FeNiSi [Pnma] by DFT-r2SCAN -> E(best non-AM order) − E(best AM order) -2.6 meV per magnetic atom
orthorhombic CoZrGe [#62] by DFT-r2SCAN -> E(best non-AM order) − E(best AM order) 6.4 meV per magnetic atom